Computed values

[PW91] tantalum niobium oxide TaNbO₅ (Pm, monoclinic): cell volume per atom = 14 Å^3/atom
[PBE] tantalum iron sulfide Ta₃FeS₆ (P6₃22, hexagonal), ferromagnetic configuration: near-Fermi-level density of states (DOS, window half-width ≈ 0.4 eV) = 0.383 states/eV per atom, spin polarization ratio near the Fermi energy = 7.78 %, largest on-site spin moment = 0.718 Bohr magnetons
[GFN1-xTB (tight binding)] Al₄As₇Ga₄Sb (Pm, monoclinic), ε = -3% along [001], all other strain components zero: strain energy = 6.456 meV/atom, uniaxial normal stress (compression negative) = -3.162 GPa
[r2SCAN+rVV10] Ge₄SSe₂Te (Pm, monoclinic), uniaxial strain ε = +1.5% along [100]: maximum distance from Se to its first-shell neighbors = 2.571 Å, average lateral strain = -0.421 %
[HSE06@PBE] barium strontium hafnium oxide BaSrHf₂O₆ (Fm-3m, cubic): calculated minimum direct band gap = 5.459 eV
[GW (G₀W₀@PBE)] ordered Sc₀.₅Al₀.₅N (C2/m, monoclinic): calculated minimum direct band gap = 2.988 eV
[PBE] BaSr2MgGe2O8 (P-3m1), -1.5% biaxial strain in the (0001) plane: cell volume per atom = 14 Å^3/atom
[PET-MAD-S 1.6 (machine-learned potential)] tungsten molybdenum nitride W₂MoN₃ (P-6m2, hexagonal), -2% equibiaxial strain in (0001) (remark: without LO-TO splitting): ω_max(Γ) = 513 cm^-1
[PBEsol] MnCoPtNi (Pmmm), +1.5% biaxial strain in the (001) plane (remark: doubtful): lattice strain Δd/d_0 of the (001) planes = -1.094 %
[PBE] niobium cobalt silicide Nb₄CoSi (P4/mcc, tetragonal): ΔE_f = -0.4 eV per atom
[LDA] Cu₂In₂SSe₃ (C2, monoclinic): cell volume per atom = 23 Å^3/atom
[PBE] Al₂CNTi₄ (P-3m1, trigonal) (remark: doubtful: it includes the strain energy of another functional's geometry): ΔE_f = -1.0 eV per atom